- isolated slab with 6 metal-atom layers built from bulk P42/nmc Hf<sub>0.5</sub>Zr<sub>0.5</sub>O<sub>2</sub> in the (001) orientation, Miller indices referred to a 3.6 × 3.6 × 5.2 Å cell, alternating Hf and Zr planes, 2 NH<sub>3</sub> adsorbed per 26 Å² cell on each surface: HSE06 on r2SCAN+rVV10 geometries (remark: not checked against measurements; the bare film is only metastable; it may have no barrier to the lower form; only metastable) ΔE<sub>ads</sub> per NH<sub>3</sub> vs. the bare slab (exothermic if negative) -0.528 eV